Simulation summary

formula	symmetry	functional	result
GdAgP<sub>4</sub>O<sub>12</sub>	P2<sub>1</sub>/c	r2SCAN	hole eff. mass (5° from c) 26 m_0
KY(NH<sub>2</sub>)<sub>4</sub>	C2/c	r2SCAN	hole eff. mass (4° from c) 3.6 m_0; hole eff. mass (4° from bc-plane normal) 9.1 m_0; hole effective mass along the b axis 18 m_0
In<sub>5</sub>GaS<sub>7</sub>	P2<sub>1</sub>/m	r2SCAN	hole effective mass at 15° from the normal to the ab plane 0.41 m_0; hole effective mass along the b axis 0.47 m_0; hole mass 15° off the a-axis 1.2 m_0
C<sub>12</sub>H<sub>18</sub>Br<sub>2</sub>	P2<sub>1</sub>/c	r²SCAN+rVV10	hole effective mass at 3° from the normal to the ab plane 2.0 m_0; hole mass 3° off the a-axis 4.6 m_0; hole effective mass along the b axis 15 m_0
TlSm<sub>2</sub>F<sub>7</sub>	Cmmm	r2SCAN	hole effective mass along the b axis 5.0 m_0; effective hole mass along the crystallographic c axis 12 m_0; hole eff. mass (a direction) 13 m_0
monoclinic Pb<sub>3</sub>(PO<sub>4</sub>)<sub>2</sub>	C2/c	r²SCAN+rVV10	hole effective mass along the b axis 1.5 m_0; m<sub>h</sub>* at 4° from [101] 2.4 m_0; m<sub>h</sub>* at 19° from [10−1] 4.3 m_0
Rb<sub>3</sub>Mg<sub>2</sub>NpSe<sub>6</sub>	C2/m	r²SCAN+rVV10	hole eff. mass (a direction) 3.0 m_0; hole effective mass along the b axis 9.6 m_0
K<sub>3</sub>UGe<sub>2</sub>O<sub>8</sub>	P-3m1	r²SCAN+U	in-plane (ab) hole effective mass 23 m_0; effective hole mass along the crystallographic c axis 30 m_0
RbPbIF<sub>2</sub>	Cmcm	r2SCAN	hole eff. mass (a direction) 0.84 m_0; effective hole mass along the crystallographic c axis 1.0 m_0
Zn<sub>2</sub>FeTa<sub>2</sub>O<sub>8</sub>	C2/c	r²SCAN+U	hole effective mass along the b axis 34 m_0
K2Li2TiS4	P42/mcm	r2SCAN	in-plane (ab) hole effective mass 1.5 m_0; effective hole mass along the crystallographic c axis 1.0 m_0
Cu₂ErGaO₇Sr₂	Ima2	r2SCAN	hole effective mass along the b axis 0.33 m_0; effective hole mass along the crystallographic c axis 0.49 m_0
NaTl<sub>2</sub>PaSe<sub>4</sub>	P2/m	r²SCAN+rVV10	hole effective mass at 2° from the normal to the ab plane 0.35 m_0; hole effective mass along the b axis 1.3 m_0; hole mass 2° off the a-axis 2.3 m_0
Cd2(BO3)F	Pnma	r2SCAN	hole eff. mass (a direction) 2.3 m_0; effective hole mass along the crystallographic c axis 2.3 m_0; hole effective mass along the b axis 17 m_0
InGaF<sub>4</sub>	C2/c	r²SCAN+rVV10	hole effective mass along the b axis 1.8 m_0; hole effective mass at 20° from the normal to the ab plane 1.9 m_0; hole mass 20° off the a-axis 4.4 m_0
C<sub>26</sub>H<sub>40</sub>O<sub>2</sub>	P-1	r²SCAN+rVV10	hole eff. mass (a direction) 2.2 m_0; [01−1] hole mass 10 m_0; m<sub>h</sub>* at 2° from [011] 30 m_0
NaCuInCl<sub>6</sub>	C2	r²SCAN+rVV10	m<sub>h</sub>* at 3° from [10−1] 1.4 m_0
Li<sub>8</sub>AmO<sub>6</sub>	R-3	r2SCAN	in-plane (ab) hole effective mass 13 m_0; effective hole mass along the crystallographic c axis 1.3 m_0
Ra2CuSi2O7	P-421m	r2SCAN	in-plane (ab) hole effective mass 2.6 m_0
C<sub>7</sub>H<sub>6</sub>ClNO<sub>2</sub>	P-1	r²SCAN+rVV10	hole mass 4° off the a-axis 5.1 m_0; hole effective mass m<sub>h</sub>* at 5° from the b* axis 8.9 m_0; hole effective mass at 4° from the normal to the ab plane 41 m_0
Li2PdI6	P-31m	r²SCAN+rVV10	in-plane (ab) hole effective mass 1.4 m_0; effective hole mass along the crystallographic c axis 3.6 m_0
FrLiCdPo2	I-4m2	r²SCAN+rVV10	in-plane (ab) hole effective mass 1.2 m_0; effective hole mass along the crystallographic c axis 0.90 m_0
AuIn<sub>5</sub>Te<sub>8</sub>	P-42m	r²SCAN+rVV10	in-plane (ab) hole effective mass 0.54 m_0; effective hole mass along the crystallographic c axis 1.8 m_0
CaAu2F8	P4/mcc	r2SCAN	in-plane (ab) hole effective mass 4.0 m_0; effective hole mass along the crystallographic c axis 3.4 m_0